Computed values

formula & space group & system & method & result \\
\hline
orthorhombic Ru$_{3}$NiCuAl$_{3}$ & #38 & - & GGA-PBE & maximum distance from Ru to its first-shell neighbors 3.032 Å \\
cubic ScAs & #225 & on the lattice of YAs & GGA-PBEsol & Poisson's ratio (Hill) 0.163; longitudinal sound speed in the polycrystalline material 4.610 km/s; polycrystalline transverse sound velocity 2.925 km/s; θ$_{D}$^el 333.1 K \\